Computed values

| formula | space group | case | method | remark | result |
|---|---|---|---|---|---|
| bare Cu(111) slab | - | reaction [C5H9O2]* + Ru(tmm)(CO)3 → [C5H9O2]Ru(tmm)(CO)2* + CO (Ru(tmm)(CO)3 = tricarbonyl(trimethylenemethane)ruthenium) at a full inhibitor layer of pivalic acid (bound by tBuCOOH → C5H9O2* + ½ H2; 3.4 per nm²), supercell area 1.48 nm², p<sub>gas</sub> = 10 Pa | transition-state theory on rev-vdW-DF2//r2SCAN+rVV10 | not checked against measurements; a higher saddle may lie on the way; an unconfirmed saddle; with estimated vibrations | log10 of the surface reaction rate constant relative to the adsorbed state, k in s⁻¹, T = 250 °C -15.0 |
| α-cristobalite SiO<sub>2</sub>(101) with 4.9 Q3 silanols (single Si-OH) per nm² | - | reaction O-HfI3* + H2O + H2O → O-HfI2(OH)* + HI + H2O (co-reactant's ligand exchange; following O-H* + HfI4 → O-HfI3* + HI; the grafted Hf is bonded to one O and one OH of the surface), 1.63 nm² supercell | rev-vdW-DF2//r2SCAN+rVV10 | r2SCAN+rVV10 missed its lab check on barriers; the saddle covers only part of the step; the saddle may be that of another motion | activation energy with respect to the adsorbed reactant 0.95 eV; ΔE<sub>TS</sub> with reactants at infinite separation as reference -0.69 eV; overall reaction barrier, maximum energy rise from any state to a subsequent state, including product desorption 1.67 eV |
| Y<sub>2</sub>O<sub>3</sub> (amorphous) | - | reaction Y-O + HF → Y-F + H-O of one molecule with one Y-O bond, attack on the Y of one YO6 unit, at a 2.18 Å bond selected for a low-lying product, leaving O shared by 3 Y at 98° and 110° to that bond | PBE0-D3(BJ) on r2SCAN+rVV10 geometries | a learned potential made the glass | calculated zone-center band gap of the bare supercell before adding the molecule 5.94 eV |
| amorphous In-Ga-Zn oxide (In:Ga:Zn = 4:1:1) | - | O atom (neighbours Zn at 1.95 Å (which has 4 O), Zn at 1.99 Å (5 O), Zn at 2.13 Å (4 O), In at 2.14 Å (3 O); 3.32 Å from the defect) at an O vacancy holding one H (charge 0; as H on metal; the missing O was bonded to 1 In and 2 Ga; nearest metals In at 1.9 Å, Zn at 2.0 Å, In at 2.4 Å, In at 2.5 Å and Ga at 3.4 Å) | HSE06 on r2SCAN geometries | a learned potential made the glass; the structure isn't a minimum in HSE06; this form is never the stable one in HSE06 | atomic s spin population ρ<sub>s</sub> in the PAW sphere 0.004 electrons; n<sub>p</sub>↑ − n<sub>p</sub>↓ within the atomic PAW sphere 0.056 electrons |
| monoclinic HfO<sub>2</sub> | P2<sub>1</sub>/c | defect pair of a substitutional nitrogen impurity at the oxygen site and the oxygen vacancy (N<sub>O</sub>–V<sub>O</sub>), most stable geometry for each charge state | HSE | not checked against measurements | V<sub>rel</sub> (q = -1, E<sub>F</sub> = VBM) 0.9 Å³; relaxation volume (charge state -1, electron reservoir at the CBM) 0.8 Å³; dE_f/dε_∥ ((001) biaxial strain, tension positive, charge state -1, E<sub>F</sub> = E<sub>VBM</sub>) -42 meV/%; formation energy change per unit tensile strain under [100] uniaxial stress, q = -1, E<sub>F</sub> at the valence band maximum -53 meV/% |
| gas-phase dissociative electron attachment e⁻ + triaz → (CH3)2CHNNN + iPr⁻ | - | parent molecule: the neutral radical of the 1,3-diisopropyltriazenido ligand | ωB97M-V//ωB97X-D3(BJ) | not checked against measurements | 0 K thermochemical threshold energy 0.99 eV |
| gaseous SF2Br | - | name: bromodifluorosulfur | ωB97M-V without VV10//ωB97X-D3(BJ) | not checked against measurements | electronic contribution to the mean static polarizability 7.23 Å³ |
| gaseous IrH(PF3)2⁻ | - | doublet, anion of: hydridobis(trifluorophosphine)iridium | ωB97X-D3(BJ) | - | lowest Hirshfeld spin population on one trifluorophosphine ligand 0.11; highest Hirshfeld spin population on one trifluorophosphine ligand 0.17 |
| bare AlN(10-10) | - | Ru atom (bonded to 5 C, and to 2 N and 2 Al of the surface) of intact adsorbed RuCp2, coverage 1.08 per nm² | PBEsol ΔSCF on r2SCAN+rVV10 geometries | its lab check passed, but had no case like this; partly dissociated, with a bond stretched by over 18%; its calibration, in a metal, may not carry over; less sure for a transition metal in a compound | Ru 3d5/2 core ionization energy (relative to the vacuum level of the surface with no adsorbate, calibrated using one experimental peak) 285.96 eV |
| gas-phase protolysis MoH2Cp2 + CH3OH → MoH(CH3O)Cp2 + H2 | - | - | transition-state theory with Eckart tunneling on PW6B95-D3(BJ)//ωB97X-D3(BJ) | the same calculation in ωB97M-V missed its lab check on rates | base-10 logarithm of the limiting high-pressure rate constant k<sub>∞</sub> in cm³ molecule⁻¹ s⁻¹ at 100 °C -43.9; base-10 logarithm of the limiting high-pressure rate constant k<sub>∞</sub> in cm³ molecule⁻¹ s⁻¹ at 200 °C -37.7; base-10 logarithm of the limiting high-pressure rate constant k<sub>∞</sub> in cm³ molecule⁻¹ s⁻¹ at 300 °C -33.5; base-10 logarithm of the limiting high-pressure rate constant k<sub>∞</sub> in cm³ molecule⁻¹ s⁻¹ at 400 °C -30.6 |
| OH/Si(111) at 1 ML coverage (one OH on every topmost Si) | - | etch step (*Si)3Si(OH) + HCl(g) → (*Si)3SiCl + H2O(g) (HCl replacing OH), cell area 1.15 nm² | r2SCAN+rVV10 | - | zero-point energy correction to the reaction energy from separated reactants to separated products 0.05 eV |
| bare Ru(0001) surface against a hydroxylated ZrO<sub>2</sub>(-111) surface of the monoclinic phase, with 4.5 bridging OH per nm² | - | initial uptake of bis(ethylcyclopentadienyl)ruthenium after the inhibitor bis(dimethylamino)dimethylsilane (100 Pa; a layer with a one-molecule gap in each cell wherever it stays), precursor supplied at 10 Pa | transition-state theory on rev-vdW-DF2//r2SCAN+rVV10 (no better than guessing on published processes) | this method missed its lab check on sticking probabilities; first steps on ideal surfaces, not a film's selectivity; this approach missed its lab check on selectivity; uptake on Ru(0001) may be too high; uptake on ZrO2 may be too low | log10 of the uptake selectivity for Ru(0001) over ZrO<sub>2</sub> (ratio of rates) at 150 °C 26.0 |
| bare NiSi(010), in the setting Pnma, whose b is the shortest axis | - | O atom (bonded to N, and to Si of the surface) of intact adsorbed N2O, coverage 0.89 per nm² | RPBE ΔSCF on r2SCAN+rVV10 geometries | not checked against measurements; the thin slab distorts; the surface is metastable, as it has a lower form; at best metastable, as a reacted form is lower; a bond of the surface opens | BE(O 1s) + Φ(adsorbate-free surface) − BE(O 1s, O bonded to N in N<sub>2</sub>O gas) -6.04 eV |
| gaseous Si(OEt)2 | - | name: diethoxosilicon | binary-encounter-Bethe (BEB) theory on Hartree-Fock orbitals with an ωB97M-V threshold | not checked against measurements | total electron-impact ionization cross section Q<sub>ion</sub>(10 eV) 0.190 Å²; total electron-impact ionization cross section Q<sub>ion</sub>(12 eV) 0.608 Å²; total electron-impact ionization cross section Q<sub>ion</sub>(15 eV) 1.81 Å²; total electron-impact ionization cross section Q<sub>ion</sub>(20 eV) 5.07 Å²; total electron-impact ionization cross section Q<sub>ion</sub>(30 eV) 10.3 Å²; total electron-impact ionization cross section Q<sub>ion</sub>(50 eV) 15.0 Å² |
| amorphous ternary oxide containing indium and zinc in a mole ratio of 1 to 5 | - | O atom (bonded to 4 Zn at 1.92 to 2.02 Å) (the lower in coupling of 2 such), pristine structure from quench run 2 | LAK on r2SCAN geometries | such values missed their lab check; a learned potential made the glass | ¹⁷O quadrupole coupling constant (C_Q) -2.47 MHz |
| polar orthorhombic (Pca21) Hf0.5Zr0.5O2 with Ge on 6.25% of the cation sites | - | (111) film at -1% biaxial strain, one quasi-random Hf15Zr15Ge2O64 cell, uniform polarization reversal through the tetragonal structure | HSE06 on r2SCAN+rVV10 geometries | not checked against measurements; the tetragonal structure is distorted | switching barrier E<sub>b</sub> 24.5 meV per formula unit |